DFT results

Compound  Space group  Case  Theory  Remark  Result
gallium mononitride  -  phosphorus-gallium pair (P_N–Ga_i), M_tot = 0 μ_B at q = +3, M_tot = 1 μ_B at q = +2, metastable state at q = +2  HISS  one charge is never the lowest (negative U); such values missed their lab check  luminescence band width at 0 K for capture of an electron by the defect with charge +3 0.39 eV; photoluminescence linewidth at 0 K for recombination of a valence-band hole with the defect in charge state +2 0.45 eV
4H-SiC  P63mc  Mg on Si's site next to P on C's site, on the quasi-cubic site of C and the quasi-cubic site of Si, net spin 1 μB at charge 0 and 0 μB at charge -1  HISS  such values missed their lab check  luminescence band width at 0 K for capture of an electron by the defect with charge 0 0.45 eV; photoluminescence linewidth at 0 K for recombination of a valence-band hole with the defect in charge state -1 0.41 eV
ordered Hf0.5Zr0.5O2  Pc, #7  hafnium-site germanium (GeHf), spin-polarized, total moment 1 μB at charge state -1 and 0 μB at charge state -2  HISS  one charge is never the lowest (negative U); such values missed their lab check  luminescence band width at 0 K for capture of an electron by the defect with charge -1 0.61 eV
alpha-aluminum(III) oxide  R-3c, #167  fluorine-hydrogen pair (F_O–H_i), M_tot = 1 μ_B at q = +3, M_tot = 0 μ_B at q = +2, metastable state at q = +3  DD-r2SCAN  the pair isn't bound at some charges; such values missed their lab check  luminescence band width at 0 K for capture of an electron by the defect with charge +3 0.83 eV